DFT results

a free-standing (111) film of 5 cation layers cut from cubic (Fm-3m) HfO2, with 2 × (O replaced by NH) on each face per 44 Å² cell
functional: r²SCAN+rVV10
remark: not checked against measurements; the film left that phase as it relaxed, and what it became depends on the search
percent change in the distance between cation planes 1 and 2 with respect to the bulk (counting inward from each surface and averaging the two): 0.3 %
percent change in the distance between cation planes 2 and 3 with respect to the bulk (counting inward from each surface and averaging the two): 1.6 %

free-standing (011) slab of polar orthorhombic (Pca21) Hf₀.₅Zr₀.₅O₂ with 8 cation layers, c-axis polarization, alternating hafnium and zirconium planes, uncovered surfaces
functional: r²SCAN+rVV10
remark: this method missed its lab check; it may have no barrier to the lower form; only metastable
Δd_1,2/d_bulk (cation layers counted from the positive-polarization face): -24.8 %
Δd_2,3/d_bulk (cation layers counted from the positive-polarization face): 14.3 %
Δd_3,4/d_bulk (cation layers counted from the positive-polarization face): -5.0 %
Δd_4,5/d_bulk (cation layers counted from the positive-polarization face): 14.9 %
Δd_5,6/d_bulk (cation layers counted from the positive-polarization face): -16.7 %
Δd_6,7/d_bulk (cation layers counted from the positive-polarization face): 15.6 %